DFT results

With r²SCAN+rVV10//rev-vdW-DF2, we obtain for CpRh(COD)* + O* -> CpRh(cyclo[CCH2CH2CHCHCH2CH2CH])* + OH* on rhodium(100) (cod: 1,5-cyclooctadiene) (remark: the same calculation in rev-vdW-DF2 missed its lab check) an activation barrier from the separately adsorbed reactants of 1.62 eV.

Calculations on the reaction Ru(C6H6)(chd)* + O* → Ru(cyclo[CCHCHCHCHCH])(chd)* + OH* on Ru(10-11) (chd: 1,3-cyclohexadiene) with optB88-vdW//rev-vdW-DF2 (remark: the same calculation in rev-vdW-DF2 missed its lab check) yield an activation barrier from the separately adsorbed reactants of 1.37 eV.

With optB88-vdW//rev-vdW-DF2, we obtain for the reaction Ir(EtCp)(cod)* + O* → Ir(cyclo[CCH2CH2CHCHCH2CH2CH])(EtCp)* + OH* on Ir(111) precovered with 5.0 O per nm² (1.61 nm² cell, cod: 1,5-cyclooctadiene) (remark: the same calculation in rev-vdW-DF2 missed its lab check on clean surfaces' barriers; a lower path, on which other bonds change too, may exist; only an estimate, as no saddle converged) an activation barrier from the separately adsorbed reactants of 0.99 eV.

With optB88-vdW//rev-vdW-DF2, we obtain for RuF5* + Al* → AlF* + RuF4* on RuAl(110) (mixed Al/Ru termination) (remark: the same calculation in rev-vdW-DF2 missed its lab check; the top lies below the separated reactants or products) an activation barrier from the separately adsorbed reactants of -0.05 eV.

With rev-vdW-DF2, we obtain for the elementary step Al(C2H5)3(ads) + CuCl(ads) → Al(C2H5)3Cl(ads) + Cu(ads) on η2-CuAl(001) (Al/Cu termination, axes b < c < a) (remark: this method missed its lab check; only an estimate, as no saddle converged) an activation barrier from the separately adsorbed reactants of 0.77 eV.

With rev-vdW-DF2, we obtain for the reaction Hf(N(CH3)2)2(NH2)(Cp)* + H* → Hf(N(CH3)2)(NH2)(Cp)* + HN(CH3)2* on Hf/N-terminated HfN(100) (remark: this method missed its lab check; a much lower path may exist) an activation barrier from the separately adsorbed reactants of 1.95 eV.

Calculations on Al(C2H5)3F* + ZrF3* → Al(C2H5)2F* + Zr(C2H5)F3* on the Al-terminated (110) surface of D0₂₃ ZrAl3 with RPBE//rev-vdW-DF2 (remark: the path's real top is probably higher; only an estimate, as no saddle converged) yield an activation barrier from the separately adsorbed reactants of 0.35 eV.

With rev-vdW-DF2, we obtain for the reaction Mo(CH2CHCH2)Cp(CO)2* + O* → Mo(cyclo[CCHCHCHCH])(CH2CHCH2)(CO)2* + OH* on Mo(110) precovered with 4.6 O per nm² (A = 1.75 nm²) (remark: this method missed its lab check on clean surfaces' barriers; the barrier may be too high, as the path starts above the reactants' lowest state) an activation barrier from the separately adsorbed reactants of 2.13 eV.

Calculations on the reaction H2O* + F* → HF* + OH* on Al/Cu-terminated θ-CuAl2(101) with RPBE//rev-vdW-DF2 (remark: a lower minimum lies just before the saddle) yield an activation barrier from the separately adsorbed reactants of 0.65 eV.

With rev-vdW-DF2, we obtain for the surface step SiH4* + Br* ⟶ SiH3* + HBr* on Mo5Si3(110) terminated by Si (remark: this method missed its lab check) an activation barrier from the separately adsorbed reactants of 1.83 eV.

With r²SCAN+rVV10//rev-vdW-DF2, we obtain for the reaction Sc(MeCp)3* + H* → Sc(MeCp)2* + MeCpH* on Al/Sc-terminated Al3Sc(111) precovered with 6.9 H per nm² (2.03 nm² cell, MeCpH: 1-methylcyclopentadiene) (remark: the same calculation in rev-vdW-DF2 missed its lab check on clean surfaces' barriers; the surface itself rearranges; the layer rearranges into a higher form than its reference, and a lower one may exist; the search may have missed a lower arrangement of the layer; the path may rise further; the barrier may be too low, as DFT didn't follow the whole path; only an estimate, as no saddle converged) an activation barrier from the separately adsorbed reactants of 1.56 eV.

With optB88-vdW//rev-vdW-DF2, we obtain for the surface reaction Ni(CH2CHCH2)2(ads) + H(ads) → Ni(CH2CHCH2)(ads) + CH3CHCH2(ads) on Ni-terminated δ-Ni2Si(100) in the b < a < c setting (remark: the same calculation in rev-vdW-DF2 missed its lab check; the barrier may be far too high, as the path may not begin at the reactant's lowest pose) an activation barrier from the separately adsorbed reactants of 0.78 eV.

Calculations on cyclo[C(O)CH2CH2CCHCH2CH2CH]_ad + O_ad → cyclo[C(O)CCH2CH2CHCCH2CH2]_ad + OH_ad on the (111) surface of Pt with RPBE//rev-vdW-DF2 yield an activation barrier from the separately adsorbed reactants of 1.05 eV.

With RPBE//rev-vdW-DF2, we obtain for the reaction MoF6* + SiI3* → MoF5* + SiFI3* on Si-terminated hexagonal MoSi2(10-11) (remark: the surface itself rearranges; an adsorbate has partly split; a much lower path may exist; only an estimate, as no saddle converged; further bonds break past the saddle) an activation barrier from the separately adsorbed reactants of 1.46 eV.

Calculations on the surface step NH2* + O* ⟶ NH* + OH* on Ni2Al3(10-11) terminated by Al with rev-vdW-DF2 (remark: this method missed its lab check) yield an activation barrier from the separately adsorbed reactants of 1.16 eV.

Calculations on the reaction Mo(N(CH3)2)4(NH2)* + H* → Mo(N(CH3)2)3(NH2)* + HN(CH3)2* on Mo/N-terminated β-Mo2N(001) with r²SCAN+rVV10//rev-vdW-DF2 (remark: the same calculation in rev-vdW-DF2 missed its lab check; may include the slab's own magnetism) yield an activation barrier from the separately adsorbed reactants of 1.22 eV.